First-principles data

orthorhombic ordered In0.5Al0.5P0.5As0.5 (Pmm2) by MACE-MPA-0 (machine-learned potential) => cell volume per atom 24.8 A^3/atom
BaHgF4 (R-3m), at 2 GPa by PBEsol => cell volume per atom 16.5 A^3/atom